Calculated properties

P at the CSL interface of Ru(0001) with two graphene layers (one solute per 0.82 nm² of interface, 13:16 surface-cell match, rotation angle 13.9°, graphene under -1% and -1% in-plane strain) was studied in r2SCAN+rVV10 (remark: not checked against measurements; an idealized interface, with no sites tried inside the graphene), where its free-surface segregation energy from a substitutional site in bulk Ru (negative if bound) (solute on the graphene fracture surface) equals 3.04 eV.
Fe at the Ru/TiN coincidence phase boundary, (0001) plane of Ru against the Ti-terminated (111) plane of TiN (area per solute 1.01 nm², supercell with 16:13 surface cells, rotation angle 13.9°, in-plane strains in TiN of 0.3% and 0.3%) was studied in DFT-r2SCAN (remark: not checked against measurements; an idealized interface, with no sites tried inside the TiN; the conductor would break within itself first), where its free-surface segregation energy of a solute from a substitutional site in bulk Ru to the TiN fracture surface (negative if bound) equals 0.45 eV.
Cl at the coincidence interface of Ru(0001) with bcc Ta(110) (area per solute 0.76 nm², surface cell ratio 6:5, relative rotation 19.5°, residual Ta strain 0.2% / -1.8%) was studied in DFT-r2SCAN (remark: not checked against measurements; an idealized interface, with no sites tried inside the Ta; the conductor would break within itself first), where its ΔE_seg at the Ta fracture surface, referenced to the substitutional solute in bulk Ru (< 0 favors segregation) equals -7.27 eV.